Computed values

Compound; Symmetry; Theory; First-neighbor distance r(Cu–O) [angstrom]; First-neighbor distance r(Sc–O) [angstrom]; First-neighbor distance r(Ra–O) [angstrom]
Sc2Cu2Ra4O9; #69; r2SCAN; 1.81; 2.10; 2.78